Simulation summary

We ran r²SCAN on TaSc4N4 [P3m1] and found that its shear modulus is 140 GPa and its Young's modulus is 341 GPa.

We ran r2SCAN+rVV10 on YK4Sb3Te8 [R-3m] and found that its shear modulus is 20 GPa and its Young's modulus is 49 GPa.

When Al5As3Se3 [Cm] is calculated with r2SCAN+rVV10, the shear modulus is 32 GPa and the Young's modulus is 80 GPa.

We ran r2SCAN+rVV10 on sodium hexafluoroscandate [R-3] and found that its shear modulus is 19 GPa and its Young's modulus is 51 GPa.

We ran r²SCAN on Ir2BaO6 [R3] and found that its shear modulus is 45 GPa and its Young's modulus is 116 GPa.

When Nd3Cu2ScS4O28Te4 [P1] is calculated with r2SCAN+U, the shear modulus is 27 GPa and the Young's modulus is 70 GPa.

We ran r2SCAN+rVV10 on Zn3Al2Sn3As8 [I-43m] and found that its shear modulus is 35 GPa and its Young's modulus is 90 GPa.

When Hf2Ti6N7 [Fm-3m] is calculated with r²SCAN, the shear modulus is 156 GPa and the Young's modulus is 386 GPa.

When vanadium(IV) oxide [Pbca] is calculated with r²SCAN, the shear modulus is 96 GPa and the Young's modulus is 250 GPa.

We ran r²SCAN on CuKSe [P63/mmc] and found that its shear modulus is 25 GPa and its Young's modulus is 63 GPa.

We ran PBEsol on Al5GeP4 [I-4m2] and found that its shear modulus is 38 GPa and its Young's modulus is 99 GPa.

When In3Y7N2 [Cmmm] is calculated with r²SCAN, the shear modulus is 52 GPa and the Young's modulus is 128 GPa.

We ran r²SCAN on InNi3Zr3Sb2 [Imm2] and found that its shear modulus is 75 GPa and its Young's modulus is 189 GPa.

When Lu2NiSb2 [I-42d] is calculated with r2SCAN+rVV10, the shear modulus is 53 GPa and the Young's modulus is 133 GPa.

When Bi3AsO6 [P-1] is calculated with r²SCAN, the shear modulus is 16 GPa and the Young's modulus is 40 GPa.

We ran r2SCAN+rVV10 on N4H15CuAl4F16 [P1] and found that its shear modulus is 31 GPa and its Young's modulus is 79 GPa.